Simulation summary

hexagonal WCrAlC (P6_3mc) by GGA-PBE → theoretical band gap 0.00 eV
tetragonal TaSbS5 (I4mm) by GGA-PBEsol → ΔHf -0.16 eV atom⁻¹
orthorhombic TaSbO5 (Pmma) by HSE03 → theoretical band gap 1.49 eV
Ta3NbRu4 (I4/mmm), at 12 GPa by GGA-PBE → lattice parameter a 4.273 Å, c-axis length 13.44 Å, theoretical density 14.07 g/cc, mean NN distance 2.691 Å, minimum distance from Ru to its nearest neighbors 2.665 Å, maximum first-shell Ru–neighbour separation r_max 3.191 Å
Cu2TaCo3 (Cm) by DFT-LDA → DOS near EF (about ±0.4 eV) 1.057 states/eV per atom, spin polarization around the Fermi energy -25.42 %, largest on-site spin moment 0.997 μB
orthorhombic ordered WSi0.5Ge0.5 (Pmmm) by r2SCAN meta-GGA → ΔHf 0.43 eV atom⁻¹
orthorhombic Cd3Se2Te (Imm2) by GGA-PBE → lattice parameter a 4.475 Å, lattice constant b 13.41 Å, c-axis length 6.308 Å, theoretical density 5.463 g/cc, mean NN distance 2.705 Å
orthorhombic TaW2O8 (Amm2), uniaxially strained by +1.6% along [010] by GGA-PBE → DOS near EF (about ±0.4 eV) 0.191 states/eV per atom